{"formula": "ordered Ge0.5Si0.5O2", "sg": "Cmmm", "case": "-1% biaxial strain in the (001) plane", "xc": "PET-MAD-S 1.6 (machine-learned potential)", "directionally averaged lattice thermal conductivity κL at room temperature [W m⁻¹ K⁻¹]": 55.26, "isotropic average of the lattice thermal conductivity tensor at room temperature in the absence of isotopic disorder [W m⁻¹ K⁻¹]": 58.28}